compound; symmetry; system; theory; remark; Si–As separation averaged over 4 neighbours of the defect's silicon atom (64-site supercell, single-k-point sampling) [Å]
zinc blende AlAs; F-43m; Al-site Si adjacent to a vacancy on the Al sublattice (Si_Al–V_Al), charge state 0, Cs symmetry; RPBE at r2SCAN's lattice; the ground state's spin is unsure; 2.408